Computed values

crystal	case	theory	remark	result
H2(a) → 2 H(a) over Mo(110) predosed with Br to 3.6 atoms/nm²	periodic surface cell of 1.12 square nanometres	RPBE//rev-vdW-DF2	not checked against measurements	reaction energy (each species adsorbed separately) -0.93 eV
InGaZnO4 (amorphous)	reaction In-O + H2O → In-OH + H-O of one molecule with one In-O bond, at one 2.27 Å bond picked as typical, with the attacked In bonded to 6 O, and the leaving O to 2 Ga, 1 Zn and 1 In at angles of 95°, 96° and 96° to the bond	r2SCAN on r2SCAN+rVV10 geometries	the same calculation in r2SCAN+rVV10 missed its lab check on reaction energies; a learned potential made the glass; other bonds change too; the search is unsure in glasses with a metal; the attacked bond doesn't fully break	reaction energy (from the free gas and the empty glass, negative if favourable) 0.89 eV
amorphous Si3N4 with 4.3 NH2 and 4.3 NH per nm²	reaction [C6H5S]* + Mo(CO)6 → [C6H5S]Mo(CO)5* + CO at a full inhibitor layer of benzenethiol (bound by PhSH + NH2* → C6H5S* + NH3; 3.4 per nm²), 1.16 nm² cell	r2SCAN+rVV10	not checked against measurements; its edge-sharing tetrahedra may be unusually reactive; one patch of a glass that a learned potential made; the separated products may be too high; the slab has a lower form	reaction energy (from the separated reactants to the separated products) 1.65 eV
bare W(110)	reaction MoO2Cl2 → MoO2Cl* + Cl* at a full inhibitor layer of trimethoxy(propyl)silane (bound by Si(nPr)(OMe)3 → SiC5H13O2* + CH2O* + ½ H2; 2.0 per nm²), 1.48 nm² cell	rev-vdW-DF2//r2SCAN+rVV10	not checked against measurements; the inhibitors move aside, over an unknown barrier	reaction energy (from the separated reactants to the adsorbed products) -1.93 eV
elementary step C2H2_ad → 2 CH_ad on Rh(111) with an I precoverage of 4.0 × 10¹⁴ atoms/cm²	periodic surface cell of 1.01 square nanometres	rev-vdW-DF2	not checked against measurements	reaction energy (each species adsorbed separately) -0.48 eV
dehydrated a-SiO2 (1.4 free OH nm⁻², strained and exposed Si)	reaction SiMe3(NMe2) → SiMe3* + NMe2* (opening one of the surface's Si-O bonds; SiMe3(NMe2) = (dimethylamino)trimethylsilane), 1.45 nm² periodic slab model	r2SCAN+rVV10	not checked against measurements; one patch of a glass that a learned potential made; the slab has a lower form	reaction energy (from the separated reactants to the adsorbed products) -3.64 eV
Ta(NH2)I* dissociation to Ta(NH)I* + H* over ε-TaN(10-11) with N termination	-	RPBE//rev-vdW-DF2	this method puts whole depositions too far uphill	reaction energy (each species adsorbed separately) -1.00 eV
unpassivated Cu2O(111) surface	etch step HCl(g) → Cl (on 1 Cu) + H (on 1 O) (HCl splitting its H-Cl bond, starting over Cu and O), lateral cell size: 1.24 nm²	HSE06-D3(BJ)//r2SCAN+rVV10	not checked against measurements; the surface is metastable, as it has a lower form	reaction energy (from the separated reactants to the product) -1.97 eV